Within HSE06 hybrid DFT, a nearest-neighbor Y_Al–Mg_Al pair in wurtzite AlN (P6₃mc) (in its lowest form at each charge) (remark: a charge isn't stable at this strain; not checked against measurements) is found to have a Fermi level above EV at which the stable charge state changes between +1 and 0, with +2% biaxial strain in the (001) plane of -0.088 eV.
Within r2SCAN meta-GGA, H_i defect in amorphous In-Sn-Zn oxide, cation ratio In:Sn:Zn = 4:1:1 (mean over sites) (remark: a learned potential made the glass; not checked against measurements; leaves out levels buried in the valence band, so may be too shallow; some of its traps are shallow in r2SCAN, and may ionise in a larger cell) is found to have a filled Kohn-Sham defect level relative to the conduction band minimum, charge -1, as a hydroxyl beside two trapped electrons of -0.09 eV.
β-Ga₂O₃ (space group C2/m) doped with 1.6×10²¹ cm⁻³ Bi (4.17% substitution on the Ga sublattice) (periodic array of neutral dopants, site beside 6 O, at the undoped r2SCAN lattice, site symmetry m, no spin-orbit coupling) was studied in TASK on r2SCAN geometries (remark: not checked against measurements), where its computed mean energy of the Bi s level in the gap above the valence band edge equals 1.46 eV, its computed bottom of the Bi s level in the gap, above the valence band edge equals 1.32 eV, its computed top of the in-gap Bi s band above the valence band maximum equals 1.53 eV, its filling of the Bi s level in the gap equals 100 % and its Bi localization of the in-gap Bi-s level equals 28 %.
Within DFT (PBEsol), the band of the bend of CH bonded to two C and Ru (mixed with the C-C stretch of CH bonded to two C and Ru; the 2nd highest in wavenumber of 4 such; 2 modes per cell) at the reacting site after the step N-H* + RuCp2 → N-Ru(C5H5)* + CpH on (0001) face of beta-Si₃N₄ carrying 6.0 NH₂ sites and 6.0 NH sites per nm² (1.5 nm² cell) (remark: not checked against measurements; the product may have lower forms; rough, from few k-points) is found to have an IR intensity per cell summed over both in-plane directions of 2.8 km/mol.
W substituting for Cu at the Σ5 (210)[001] symmetric tilt grain boundary in fcc Cu (one W atom per 0.14 nm² of boundary, pulled along its normal at 0 K with the lateral lattice held, 30-site bicrystal 3.6 Å across at its narrowest with boundaries 12 Å apart) was studied in DFT (PBEsol) (remark: not checked against measurements; usually a few % past an instability), where its ideal tensile strength σ_max (peak normal stress) equals 23.0 GPa.
An O atom (bonded to 4 Zn; 3.07 Å from the defect) at an O vacancy holding one H (charge +1; as H on metal; the missing O was bonded to 1 In and 3 Zn; nearest metals In at 2.0 Å, Zn at 2.1 Å, Zn at 2.3 Å, Zn at 3.1 Å and Zn at 3.2 Å) in amorphous In-Zn-O with In:Zn = 1:5 was studied in r2SCAN meta-GGA (remark: such values missed their lab check; a learned potential made the glass), where its ¹⁷O quadrupole coupling C_Q (eQV_zz/h) equals 1.88 MHz and its electric-field-gradient (EFG) asymmetry η equals 0.65.
Within RPBE//rev-vdW-DF2, iodine-assisted abstraction CH₃CH₂OH* + I* → CH₃CH₂O* + HI* on Mo(110) precovered with 5.3 I per nm² (1.12 nm² cell) (remark: not checked against measurements; the layer rearranges into a higher form than its reference, and a lower one may exist) is found to have a reaction energy with each species adsorbed separately of 1.13 eV.
gaseous Zr(GeH3)(NMe2)3 (name: tris(dimethylamido)(germyl)zirconium) was studied in ωB97M-V//ωB97X-D3(BJ), where its energy change of the cation on relaxation from the neutral geometry equals -0.70 eV.